DFT results

## monoclinic zirconium oxide (space group P2_1/c, no. 14), defect pair of a Cl-on-O substitution and a Ga-on-Zr substitution, charge +1, spin 1/2, on the O site with 3 Zr at a mean 2.09 Å, about C1 symmetry, nucleus: Ga with 4 O at 1.89 to 2.07 Å and 1 Cl at 2.34 Å, part of the defect, 2.57 Å from the atom with the most spin
r2SCAN on HSE06 geometries results
remark: this charge is never the stable one; the isotropic part lacks core polarization; in a test radical the isotropic part was over 25% off the all-electron value
isotropic hf interaction constant a of ⁶⁹Ga: -27.3 MHz
anisotropic part (A∥ − a_iso)/2 of the ⁶⁹Ga hyperfine interaction: 0.63 MHz

## initially bare Mo(100), then modified (added N: 1.3 per nm²), recoil ejection of MoN from the surface, kick along the outward normal to the group MoN as a whole with ligands that it shared with its neighbours, which has 9 Mo-Mo and 4 N-Mo bonds to the surface and whose Mo lies 0.60 Å below the highest atom, 0.79 nm² cell at 0 K, one trajectory after a recoil of 8.047 eV
r2SCAN molecular dynamics results
rise in potential energy 15.04 fs into the simulation: 1.51 eV
rise in potential energy 30.85 fs into the simulation: 2.63 eV
rise in potential energy 53.29 fs into the simulation: 3.78 eV
rise in potential energy 75.75 fs into the simulation: 4.69 eV
rise in potential energy 101.01 fs into the simulation: 6.09 eV
rise in potential energy 145.92 fs into the simulation: 6.19 eV